Calculated properties

At the transition-state theory on RPBE//r²SCAN+rVV10 level, the reaction NH3(g) → NH2* + H* (dissociative adsorption; NH2 goes to the Ga atom and H to the N atom) at two top atoms that face each other across a trough (bare Ga and bare N) on GaN(10-10) surface without adsorbates (1.32 nm² surface cell) (remark: r2SCAN+rVV10 missed its lab check on barriers) shows a log k (base 10, s⁻¹) referenced to the adsorbed state, T = 700 °C of 12.4.
At the transition-state theory on r²SCAN+rVV10 level, the reaction O-H* + O-B(NMe2)2* → (O)2B(NMe2)* + HNMe2 (later ligand exchange; following O-H* + B(NMe2)3 → O-B(NMe2)2* + HNMe2; the grafted B is bonded to one O of the surface) on a-SiO₂ (4.1 OH/nm²) (1.45 nm² supercell) (remark: this method missed its lab check on barriers; one patch of a glass that a learned potential made) shows a log₁₀[k(100 °C)/s⁻¹] for the barrier-crossing step of 4.5, a log₁₀[k(200 °C)/s⁻¹] for the barrier-crossing step of 6.2, a log₁₀[k(300 °C)/s⁻¹] for the barrier-crossing step of 7.3 and a log₁₀[k(400 °C)/s⁻¹] for the barrier-crossing step of 8.1.
At the transition-state theory on rev-vdW-DF2//r²SCAN+rVV10 level, the etch step *NH + HCl(g) → Cl (on 2 Mo) + *NH-H (HCl splitting its H-Cl bond; once the site has reacted with 1 HCl) on bare β-Mo2N(001) (1.44 nm² cell) (remark: not checked against measurements; a barrierless path may exist; a higher saddle may lie on the way; a lower path may exist; its electronic state is in doubt; r2SCAN+rVV10's magnetism here may be an artefact; the saddle covers only a later part of the step; the surface is metastable, as it has a lower form) shows a log10 of the first-order rate constant for the step from the initial state, in s⁻¹, at 25 °C of -11.3, a log10 of the first-order rate constant for the step from the initial state, in s⁻¹, at 250 °C of -0.9 and a log10 of the first-order rate constant for the step from the initial state, in s⁻¹, at 600 °C of 4.6.
At the transition-state theory on rev-vdW-DF2//r²SCAN+rVV10 level, the reaction CH3* + H* → CH4(g) (recombinative desorption) at facing atoms of two dimer rows (Ge-CH3 and Ge-H) on H-terminated Ge(001)-(2×1) except at the reaction site (2.56 nm² surface cell) (remark: r2SCAN+rVV10 missed its lab check on barriers) shows a lg(k/s⁻¹) at 300 °C of -3.8, a lg(k/s⁻¹) at 400 °C of -1.3 and a lg(k/s⁻¹) at 500 °C of 0.6.
According to transition-state theory on rev-vdW-DF2//r²SCAN+rVV10, the reaction O-AlMe(OiPr)* + H2O → O-Al(OH)(OiPr)* + CH4 (co-reactant's ligand exchange; following O-H* + AlMe2(OiPr) → O-AlMe(OiPr)* + CH4; the grafted Al is bonded to two O and one OH of the surface) on hydroxylated monoclinic HfO2(001), with 7.6 bridging OH per nm² (1.06 nm² cell) (remark: r2SCAN+rVV10 missed its lab check on barriers; the barrier may be largely the molecule's release from another site) has a decadic logarithm of the unimolecular rate constant (s⁻¹) for reaction of the adsorbed complex at 400 °C of 6.0.
At the transition-state theory on r²SCAN+rVV10 level, the reaction SiH2Cl2(g) → SiH2Cl* + Cl* (dissociative adsorption) at two neighbouring rebonded atoms at a step's foot (bare Si and bare Si) on otherwise H-covered Si(001)-2×1 with rebonded SB steps (4.73 nm² cell) (remark: this method missed its lab check on barriers; a lower path may exist) shows a log k (base 10, s⁻¹) referenced to the adsorbed state, T = 800 °C of 11.0 and a log k (base 10, s⁻¹) referenced to the adsorbed state, T = 1000 °C of 11.1.
According to transition-state theory on r²SCAN+rVV10, the reaction O-H* + Si3H8 → O-SiH2(SiH3)* + SiH4 (first ligand exchange) on hydroxylated α-Al₂O₃(0001) (15.3 bridging OH nm⁻²) (1.37 nm² supercell) (remark: this method missed its lab check on barriers) has a decadic logarithm of the unimolecular rate constant (s⁻¹) for reaction of the adsorbed complex at 300 °C of -0.9 and a decadic logarithm of the unimolecular rate constant (s⁻¹) for reaction of the adsorbed complex at 400 °C of 1.0.
At the transition-state theory on RPBE//r²SCAN+rVV10 level, the etch step (*N)2(*NH)Si(OCH3) + HF(g) → (*N)2(*NH)SiF + CH3OH(g) (HF replacing OCH3) on (0001)-oriented β-Si₃N₄ covered by NH₂ and NH species at respective areal densities of 6.0 and 6.0 per nm² (1.50 nm² surface cell) (remark: r2SCAN+rVV10 missed its lab check on barriers) shows a decadic logarithm of the barrier-crossing rate constant in s⁻¹ from the adsorbed state at 25 °C of -23.8, a decadic logarithm of the barrier-crossing rate constant in s⁻¹ from the adsorbed state at 250 °C of -8.5 and a decadic logarithm of the barrier-crossing rate constant in s⁻¹ from the adsorbed state at 600 °C of -0.3.
At the transition-state theory on rev-vdW-DF2//r²SCAN+rVV10 level, the reaction O-H* + O-La(C5H5)2* → (O)2La(C5H5)* + CpH (later ligand exchange; following O-H* + LaCp3 → O-La(C5H5)2* + CpH; the grafted La is bonded to one O and two OH of the surface) on hydroxylated hexagonal La2O3(0001), with 10.0 OH per nm² (1.20 nm² cell) (remark: r2SCAN+rVV10 missed its lab check on barriers; the products lie above the transition state) shows a lg(k/s⁻¹) at 100 °C of 1.4, a lg(k/s⁻¹) at 200 °C of 3.8, a lg(k/s⁻¹) at 300 °C of 5.4 and a lg(k/s⁻¹) at 400 °C of 6.4.
According to transition-state theory on HSE06-D3(BJ)//r²SCAN+rVV10, the ligand transfer F* + SiCl3(CH3) → Cl* + SiFCl2(CH3), which hands Cl to a top La atom (originally bonded to 9 F) on (0001) surface of LaF₃ (1.33 nm² surface cell) (remark: r2SCAN+rVV10 missed its lab check on barriers; other bonds change too) has a common logarithm of the elementary-step rate constant in s⁻¹ at 150 °C, referenced to the adsorbed state of 10.5, a common logarithm of the elementary-step rate constant in s⁻¹ at 250 °C, referenced to the adsorbed state of 11.0 and a common logarithm of the elementary-step rate constant in s⁻¹ at 350 °C, referenced to the adsorbed state of 11.3.
At the transition-state theory on r²SCAN+rVV10 level, the etch step *TaOF2 + *F → TaOF3(g) (the Ta is an adatom, and takes F from the terrace) on Ta(110) at a terrace loading of 7.3 F/nm² (1.23 nm² surface cell) (remark: not checked against measurements; the products lie above the transition state; the saddle may be that of another motion) shows a log10[k(25 °C)/s⁻¹] for crossing the barrier of 1.9, a log10[k(250 °C)/s⁻¹] for crossing the barrier of 6.6 and a log10[k(600 °C)/s⁻¹] for crossing the barrier of 9.1.
According to transition-state theory on rev-vdW-DF2//r²SCAN+rVV10, the ligand transfer F* + Hacac → acac* + HF, which hands acac to a top Zn atom (originally bonded to 5 F) on (110) surface of ZnF₂ (1.65 nm² surface cell) (remark: r2SCAN+rVV10 missed its lab check on barriers; a lower path may exist; the products lie above the transition state) has a common logarithm of the elementary-step rate constant in s⁻¹ at 150 °C, referenced to the adsorbed state of 1.5, a common logarithm of the elementary-step rate constant in s⁻¹ at 250 °C, referenced to the adsorbed state of 3.7 and a common logarithm of the elementary-step rate constant in s⁻¹ at 350 °C, referenced to the adsorbed state of 5.2.
At the transition-state theory on HSE06-D3(BJ)//r²SCAN+rVV10 level, the reaction O-H* + SnMe(NMe2)3 → O-SnMe(NMe2)2* + HNMe2 (first ligand exchange) on hydroxylated In₂O₃ (bixbyite) (111), 3.4 bridging OH/nm^2 (1.78 nm² surface cell) (remark: r2SCAN+rVV10 missed its lab check on barriers; a barrierless path may exist; the products lie above the transition state; the saddle may be that of another motion) shows a common logarithm of the rate constant in s⁻¹ for going from an intermediate over the barrier at 100 °C of 11.1, a common logarithm of the rate constant in s⁻¹ for going from an intermediate over the barrier at 200 °C of 11.5, a common logarithm of the rate constant in s⁻¹ for going from an intermediate over the barrier at 300 °C of 11.7 and a common logarithm of the rate constant in s⁻¹ for going from an intermediate over the barrier at 400 °C of 11.9.
According to transition-state theory on r²SCAN+rVV10, the etch step *OH + *OH → *O + H2O(g) (H2O forming from OH and a neighbouring OH; once the site has reacted with 2 HCl) on pristine rutile TiO₂(110) (1.15 nm² surface cell) (remark: not checked against measurements; sensitive to the slab's thickness; the initial surface may have a lower form; the products lie above the transition state) has a log10[k(25 °C)/s⁻¹] for crossing the barrier of -10.1, a log10[k(250 °C)/s⁻¹] for crossing the barrier of -0.1 and a log10[k(600 °C)/s⁻¹] for crossing the barrier of 5.1.
According to transition-state theory on r²SCAN+rVV10, the reaction O-H* + Si2Cl6 → O-Si(SiCl3)Cl2* + HCl (first ligand exchange; SiCl3 = trichlorosilyl) on a-InGaZnO₄ with 6.9 OH/nm² (1.16 nm² surface cell) (remark: this method missed its lab check on barriers; a barrierless path may exist; a higher saddle may lie on the way; a lower path may exist; a more strongly bound state lies off this path; one patch of a glass that a learned potential made) has a log k (base 10, s⁻¹) referenced to the adsorbed state, T = 100 °C of 2.1, a log k (base 10, s⁻¹) referenced to the adsorbed state, T = 200 °C of 4.4, a log k (base 10, s⁻¹) referenced to the adsorbed state, T = 300 °C of 5.9 and a log k (base 10, s⁻¹) referenced to the adsorbed state, T = 400 °C of 7.0.
According to transition-state theory on RPBE//r²SCAN+rVV10, the reaction Al(CH3)2* → AlCH3* + CH3* (decomposition of an adsorbed fragment; the group's CH3 moves to a surface In atom that is bonded to its site, and its Al atom bonds to a surface As atom that is two bonds from its site) at two bonded surface atoms (In-CH3 and As-Al(CH3)2) on otherwise clean InAs(110) surface (1.57 nm² surface cell) (remark: r2SCAN+rVV10 missed its lab check on barriers; the surface rearranged as it relaxed) has a lg(k/s⁻¹), path start → TS, at 400 °C of 6.3, a lg(k/s⁻¹), path start → TS, at 550 °C of 7.4 and a lg(k/s⁻¹), path start → TS, at 700 °C of 8.2.